Calculated properties

Calculations on a single indium adatom supported on monolayer HfS$_{2}$ in the 1T phase with PBEsol (remark: the same calculation in r2SCAN+rVV10 missed its lab check on metal adatoms) yield a ΔE$_{ads}$ from the free atom (negative = exothermic) of -2.507 eV.